Computed values

Compound, Symmetry, Theory, Volume [Å³ per atom]
AlNi6Si, "P4/mmm, no. 123", DFT-PBE, 11.1
FeNi2ZnAl2, Pm, MACE-MPA-0 (machine-learned potential), 12.0